Task: estimate the r2SCAN meta-GGA result for half-Heusler TiIrAs(110) surface [No. 216] (8.3 Å thin film) (remark: doubtful: the gap is so narrow that the bands may be crossed or inverted).
Answer: computed bandgap 0.06 eV

Q: What does HSE12s give for trigonal Cu4Al(10-11) surface [No. 164] (9.0 Å thin film) (remark: doubtful: it includes the strain energy of another functional's geometry)?
A: The specific surface energy is 1.27 J m-2.

Task: estimate the HSE06 hybrid DFT result for In6ReSe7 [P1] (far pair) (remark: doubtful: it includes the strain energy of another functional's geometry).
Answer: defect–defect interaction energy (negative if attractive) -0.072 eV

Q: What does PET-OMat-S (machine-learned potential) give for the (010) surface of Pb3CdSnTe5 [Cm] (4.5 Å film)?
A: The specific surface energy is 0.11 J m-2.

Q: What does r2SCAN meta-GGA give for hexagonal Hf3Pd3BiSb2 [No. 189] (remark: doubtful: the cell and its end members may not have kept one structure)?
A: The mixing energy relative to HfPdSb and HfPdBi in the P-62m structure is -18.17 meV/atom.

Q: What does r2SCAN+D3(BJ) give for hexagonal TiAgIn(11-20) surface [No. 194] (9.3 Å thin film)?
A: The specific surface energy is 1.50 J m-2.

Task: estimate the HSE06 hybrid DFT result for W substituting for Ti in MoSi2-type Ti2Pd [I4/mmm] (1 in 18) (remark: doubtful).
Answer: ΔE_sub 1.21 eV

Task: estimate the GGA-PBEsol result for tetragonal In2BiSb [No. 99].
Answer: average volume per atom 28.4 Å³/atom

Task: estimate the r2SCAN meta-GGA result for the (100) surface of TaW6 [I4/mmm] (7.9 Å film).
Answer: electronic DOS in a window of about ±0.2 eV centered on the Fermi energy 0.923 states/eV per atom

Task: estimate the HSE12 result for a (110)-oriented slab of Fe4IrAl5 (~8 Å thick).
Answer: computed bandgap 0.00 eV

Task: estimate the PET-MAD-S 1.6 (machine-learned potential) result for rhombohedral LiYPo2(11-20) surface [No. 166] (13.1 Å thin film).
Answer: specific surface energy 0.50 J m-2

Task: estimate the SCAN+rVV10 result for a (010)-oriented slab of HfIn2 (~14 Å thick).
Answer: electron work function 4.03 eV